Calculated properties

We ran PBEsol ΔSCF on r2SCAN+rVV10 geometries on an N atom (in C2H6N; bonded to 2 C, and to Si of the surface) of reacted Hf(NMe2)4 (split into C6H17HfN3 (on N and Si), H (on N) and C2H6N (on Si)) on bare β-Si3N4 (10-10) surface (at a coverage of 0.76/nm²) (remark: not checked against measurements; other products may be lower) and found that its core-level N 1s binding-energy shift (relative to N bonded to 2 C and Hf in gaseous Hf(NMe2)4) is 1.65 eV.

When an O vacancy with added 2 F near the interface of amorphous ZrO2 on amorphous Al2O3 (0.1 Å into the amorphous Al2O3 from interface 1) is calculated with hybrid DFT (HSE06) (remark: one site in one model; its depth differs with its charge), the net spin moment (charge state 0) is 0.00 μB.

When Ni(CH2CHCH2)2 on the Ni/Si-terminated (111) surface of NiSi at an initial N(CH3)2 coverage of 2.6 nm⁻² (slab cell with a surface area of 1.16 nm²) is calculated with r2SCAN+rVV10//rev-vdW-DF2 (remark: the same calculation in rev-vdW-DF2 missed its lab check on clean surfaces; the layer rearranges into a higher form than its reference, and a lower one may exist; it binds differently on the clean surface), the change in adsorption energy from the clean surface (positive if weaker) is 1.70 eV.

When the reactant complex of the gas-phase silylation ScBr3 + SiHCl3 → Sc(SiCl3)Br2 + HBr (singlet) is calculated with ωB97M-V//ωB97X-D3(BJ) (remark: not checked against measurements), the enthalpy at 298 K relative to the separated reactants is -60.0 kJ/mol.

We ran HSE06//r2SCAN+rVV10 on the reaction O(surface) + 2 HBr(g) → 2 Br(surface) + H2O(g) on surface obtained from bare rutile TiO2(110) by removing 5.2 O per nm² and incorporating 2 Br for every O lost (1.15 nm² slab cell) (remark: not checked against measurements; a rebuilt layer, which a real surface needn't reach; sensitive to the slab's thickness) and found that its mean reaction energy (from 3.5 per nm² up to this coverage) is 0.19 eV.

When gaseous Pt(MeCp)Me3 (name: trimethyl(methylcyclopentadienyl)platinum) is calculated with binary-encounter-Bethe (BEB) theory on G0W0 levels//ωB97X-D3(BJ) (remark: not checked against measurements), the electron-impact ionization rate coefficient (Maxwellian electrons, kT = 2 eV) is 1.4e-15 m³/s, the electron-impact ionization rate coefficient (Maxwellian electrons, kT = 3 eV) is 9.3e-15 m³/s, the electron-impact ionization rate coefficient (Maxwellian electrons, kT = 5 eV) is 5.3e-14 m³/s and the electron-impact ionization rate coefficient (Maxwellian electrons, kT = 10 eV) is 2.5e-13 m³/s.

When H abstraction from adsorbed AlH3(N(CH3)3), giving AlH2(N(CH3)3)* + H*, on Al/Ru-terminated RuAl(110) is calculated with rev-vdW-DF2 (remark: this method puts whole depositions too far uphill), the reaction energy (each species adsorbed separately) is -0.33 eV.

We ran collision-limit rate theory on r2SCAN-D4//ωB97X-D3(BJ) on the protonolysis reaction TaH3F2(g) + H2(g) → TaH4F(g) + HF(g) (remark: the same calculation in ωB97M-V missed its lab check on rates; no saddle was found, and the real rate may be far lower) and found that its log10 of an upper bound on the rate constant in cm³ molecule⁻¹ s⁻¹ (100 °C, high-pressure limit) is -40.4, its log10 of an upper bound on the rate constant in cm³ molecule⁻¹ s⁻¹ (200 °C, high-pressure limit) is -33.4, its log10 of an upper bound on the rate constant in cm³ molecule⁻¹ s⁻¹ (300 °C, high-pressure limit) is -28.8 and its log10 of an upper bound on the rate constant in cm³ molecule⁻¹ s⁻¹ (400 °C, high-pressure limit) is -25.6.

When aluminum-site carbon adjacent to aluminum-site silicon in alpha-Al2O3 (charge -1, spin 1/2, about C1 symmetry, nucleus: O with 1 C at 1.41 Å and 2 Al at 1.83 to 2.10 Å, 1.41 Å from the atom with the most spin) is calculated with DD-PBE0 on HSE06 geometries, the isotropic ¹⁷O hyperfine coupling a is -19.4 MHz, the axial ¹⁷O hyperfine coupling b (A∥ = a + 2b) is -14.5 MHz, the quadrupole coupling eQVzz/h of ¹⁷O is -8.27 MHz and the net spin on the atom (in its Voronoi cell) is 0.073 electrons.

We ran r2SCAN+rVV10 on a ferroelectric o-phase (Pca21) Hf0.5Zr0.5O2 (001) layer between two grounded Ta-terminated TaN (111) contacts (ordered alloy slab spanning 8 cation planes, NaCl-structure TaN constrained to the film's in-plane lattice, one domain, abrupt interfaces, 1/2 extra nitrogen per outermost cation at the top interface, P referenced to cubic fluorite and pointing at that interface) (remark: not checked against measurements; an electrode reconstructed; the film became distorted at an interface) and found that its out-of-plane zero-field polarization of the structure in the film's middle (counted from cubic fluorite) is 54.5 μC/cm², its electric displacement field in the film's middle is 54.2 μC/cm² and its out-of-plane strain in the film's middle (relative to the bulk at the same in-plane lattice) is 0.1 %.

When the gas-phase protolysis Rh(EtCp)(chd) + CH3OH → Rh(CH3O)(chd) + EtCpH (EtCpH: 1-ethylcyclopentadiene, chd: 1,3-cyclohexadiene) is calculated with ωB97X-D3(BJ), the activation entropy at 298 K and 1 bar (from separated reactants, singlet path) is -162.8 J/(mol K) and the zero-point contribution to the activation enthalpy (from separated reactants, singlet path) is -8.5 kJ/mol.

We ran HISS on the S-decorated V_O near the interface between the (100) face of orthorhombic Hf0.5Zr0.5O2 and amorphous SiO2 (orthorhombic Hf0.5Zr0.5O2 side, distance to interface 1 = 0.3 Å) (remark: one site in one model; the defect moves or rebonds away from this site; includes a wider rearrangement of the stack; its depth differs with its charge; the same calculation in HSE06 missed its lab check) and found that its transition level above valence band of orthorhombic Hf0.5Zr0.5O2 (+4/+2) is 2.99 eV.

We ran DFT-PBEsol on the polar Pca2₁ phase of Hf0.5Zr0.5O2 with 6.25 cat.% Sr and compensating vacancies on 3.12% of O sites (in-plane lattice fixed to the polar phase's (001) plane at 0% biaxial strain, most stable orientation of this phase, one Hf15Zr15Sr2O62 special quasirandom structure) (remark: not checked against measurements) and found that its shortest edge of the pseudocubic cell is 5.040 Å, its middle edge of the pseudocubic cell is 5.107 Å and its longest edge of the pseudocubic cell is 5.266 Å.

We ran ωB97M-V/C-PCM//B3LYP-D4 on the cleavage of the Ge-H bond of GeH2(GeH3)-H (a cluster model of germanium) by HF2⁻ with NH4⁺ in aqueous solution (1 M pre-complexed etchant, +3 explicit H2O, direct reaction, no adduct formed) (remark: this method missed its lab check; the change with temperature is unreliable; ωB97M-V's barriers for Ge and SiGe are far above those from measured etch rates) and found that its log10 of the Eyring rate per bond in s⁻¹ (80 °C, 1 mol/L of preassociated etchant) is -8.5.

When oxygen-site carbon adjacent to hafnium-site silicon in ferroelectric orthorhombic HfO2 (charge -2, at a 4-fold site of O, C1 symmetry, atom: the defect's C, with 1 Si, 3 Hf and 3 O as neighbours) is calculated with DFT (r2SCAN), the on-site force constant (stiffest axis, with all other atoms held) is 27.8 eV/Å², the on-site force constant (middle axis, with all other atoms held) is 17.2 eV/Å² and the on-site force constant (softest axis, with all other atoms held) is 13.4 eV/Å².

We ran ωB97M-V/SMD//B3LYP-D4 on the breaking of the Ti-O bond in a cluster model of TiO2, Ti(OH)3-OTi(OH)3, on reaction with OH⁻ in the aqueous phase (with 1 more explicit water and 1 M etchant, by hydrolysis) (remark: this method missed its lab check; the change with temperature is unreliable; the metal has fewer neighbors than in many solids, so may react far more easily than its film; the metal may hold too few waters; with so few waters the barrier may be far off; ωB97M-V's barriers on metals are below measured ones; forms with a further bridge, which can be much lower, were left out) and found that its Gibbs energy barrier at 80 °C (largest rise from the reactants or any minimum reached first) is 29.0 kJ/mol and its log10 of the Eyring rate per bond in s⁻¹ (80 °C, 1 mol/L of etchant) is 8.6.

We ran PBE0-D3(BJ) on r2SCAN+rVV10 geometries on the reaction Si-O + H2 → Si-H + H-O of one molecule with one Si-O bond in BSG (Si30B8O72, B:Si = 4:15) (local geometry of one 1.62 Å bond selected for an energetically low transition state: target Si linked to 4 O, outgoing O to 1 B and 1 Si at 136° relative to the reacting bond) (remark: the same calculation in r2SCAN+rVV10 missed its lab check on reaction energies; the glass is a bond-switching model) and found that its reaction energy (from the free gas and the empty glass, negative if favourable) is 0.80 eV.

When silicon-site beryllium adjacent to silicon-site scandium in 4H-SiC [P6_3mc] (4H polytype, charge 0, spin 1/2, on the quasi-cubic site of Si and the quasi-cubic site of Si, about C1 symmetry, nucleus: Sc with 5 C at 2.12 to 2.91 Å, part of the defect, 3.79 Å from the atom with the most spin) is calculated with hybrid DFT (HSE06) (remark: transition-metal guests' couplings missed their lab check), the principal ⁴⁵Sc hyperfine value (smallest in size) is 6.62 MHz, the principal ⁴⁵Sc hyperfine value (middle in size) is 7.60 MHz, the principal ⁴⁵Sc hyperfine value (largest in size) is 39.3 MHz and the core-polarization part of the isotropic ⁴⁵Sc hyperfine coupling is -2.89 MHz.

We ran hybrid DFT (HSE06) on an interstitial C atom close to the interface between Al2O3 and 4H-SiC(0001) (depth 3.1 Å in the amorphous Al2O3 from interface 1 with the Si-face (0001) 4H-SiC, bonds to 1 Al and 2 O when charged +2, to 4 Al when charged -4) (remark: one site in one model; includes a wider rearrangement of the stack; the defect moves or rebonds away from this site; not converged with the cell's size; its depth differs with its charge; this method missed its lab check; includes rebonding) and found that its vertical level above valence band of 4H-SiC (charge -3 to -4) is 3.79 eV, its relaxation energy after the vertical transition (charge -3 to -4) is 1.60 eV, its vertical level above valence band of 4H-SiC (charge -4 to -3) is 0.30 eV, its relaxation energy after the vertical transition (charge -4 to -3) is 1.89 eV and its mass-weighted displacement ΔQ between the charge states (-3/-4) is 6.5 amu^½ Å.

We ran LAK on r2SCAN geometries on an O atom (neighbours Zn at 1.88 Å (which has 4 O), Zn at 2.01 Å (5 O), In at 2.12 Å (6 O); 2.95 Å from the defect) at an O vacancy (charge +2; the missing O was bonded to 2 In and 1 Zn; nearest metals In at 2.1 Å, Zn at 2.4 Å, In at 3.0 Å, Zn at 3.0 Å and In at 3.2 Å) in amorphous ternary oxide containing indium and zinc in a mole ratio of 2 to 1 (remark: such values missed their lab check; a learned potential made the glass; includes a lasting rearrangement of the glass) and found that its quadrupole coupling C_Q of ¹⁷O is 4.10 MHz and its field-gradient asymmetry η is 0.60.

When the etch step (*Si)2(*SiH)SiF + HF(g) + H2O(g) → (*Si)2SiF2 + *SiH2 + H2O(g) (HF breaking the Si-Si dimer bond, with H2O as the proton's relay; biaxially strained by +2%) on (100) silicon with a 2×1 dimer reconstruction and every dimer atom singly H-terminated (A_cell = 1.23 nm²) is calculated with HSE06-D3(BJ)//r2SCAN+rVV10 with a ωB97M-V cluster correction (remark: r2SCAN+rVV10 missed its lab check on barriers; a higher saddle may lie on the way; the saddle covers only part of the step), the activation barrier (from the adsorbed state) is 1.13 eV.

We ran PBEsol ΔSCF on r2SCAN geometries on zirconium-site aluminum adjacent to zirconium-site germanium in baddeleyite (ZrO2) (charge -1, atom: Al with 6 O at 1.88 to 2.23 Å, part of the defect) (remark: such values missed their lab check, which had only other elements) and found that its core-level Al 2p binding-energy shift (relative to Al on Zr's site at charge -1) is -0.26 eV.

When gaseous NbCl4(OSiMe3) (name: tetrachloro(trimethylsiloxo)niobium) is calculated with PBE0-D3(BJ)//ωB97X-D3(BJ) (remark: not checked against measurements), the vertical ionization energy is 10.04 eV, the adiabatic ionization energy is 9.29 eV, the vertical electron affinity is 2.35 eV, the adiabatic electron affinity is 2.75 eV and the anion vertical detachment energy is 3.06 eV.

When Ta substituting for Si at the (131) twin boundary in C54 TiSi2 (1.37 solute atoms per nm², with a the shortest axis and c the longest) is calculated with RPBE (remark: not checked against measurements), the segregation energy from the same sort of site in bulk TiSi2 (negative if bound) (most stable site) is -0.95 eV.